Simulation summary

We ran transition-state theory on rev-vdW-DF2//r2SCAN+rVV10 on the reaction MoCl5 → MoCl4* + Cl* at a full inhibitor layer of acetylacetone (enol) (bound by Hacac + OH* → C5H7O2* + H2O; 3.3 per nm²), less one molecule per cell, on a-HfO₂ slab with 6.7 surface OH per nm² (1.19 nm² supercell, gas pressure 10 Pa) (remark: not checked against measurements; from a constrained structure, not a true saddle; one patch of a glass that a learned potential made; other bonds change too; the inhibitors move aside, over an unknown barrier; the product can fall back, so it assumes a further step that takes 1 s; the top may be a constrained point on the way into the layer; with estimated vibrations) and found that its log10 of the net rate per site in s⁻¹, ignoring competing reactions (250 °C) is -1.6.